ruthenium (space group P63/mmc), suspended (10-10)-oriented film, 0.7 nm in thickness,, 6 atomic layers thick, both surfaces Ru-terminated and cut 0.78 Å above the subsurface layer, top surface covered by an ordered F overlayer of 8.7 atoms nm⁻² / PBEsol on rescaled r2SCAN geometries (remark: not checked against measurements) / E_ads per F atom (vs. ½ F2, negative = exothermic, ZPE excluded): -3.02 eV
NiSi2 (space group Fm-3m), free-standing 1.24 nm thick (111) film, 12 atomic layers, both faces Si-terminated and cut 0.78 Å above the next Ni layer, with 8 F atoms/nm² adsorbed in an ordered layer on the top face / RPBE on rescaled r2SCAN geometries (remark: not checked against measurements) / E_ads per F atom (vs. ½ F2, negative = exothermic, ZPE excluded): -3.81 eV